Computed values

With RPBE//rev-vdW-DF2, we obtain for SiH2I2* dissociation into SiHI2* and H* on the Si-terminated (112) surface of tetragonal WSi2 with 6.4 preadsorbed Br atoms per nm² (surface cell area 1.24 nm²) (remark: the layer has a lower arrangement that the search missed; the surface itself rearranges; the layer rearranges into a higher form than its reference, and a lower one may exist) a transition-state level on the energy profile, with the gas-phase reactant as zero of 3.13 eV.